First-principles data

TiGeO4 in Cmmm, (1 0 0) surface plane, film 9.6 angstroms in thickness by r2SCAN+rVV10 => valence band maximum below the vacuum level 7.8 eV
GaTeCl in Pnnm, sheet, 1 layer by SCAN => valence band maximum below the vacuum level 6.8 eV
pseudobrookite MgTi2O5, (0 0 1) surface plane, film 10.0 angstroms in thickness by LDA+U => valence band maximum below the vacuum level 6.2 eV
4H-SnS2, sheet, 2L by PBE0@PBE => valence band maximum below the vacuum level 7.6 eV; vs measured: SnS2 (P-3m1): ionisation energy 6.44 eV (single crystal, 300 K, slight surface contamination, possible band bending, XPS)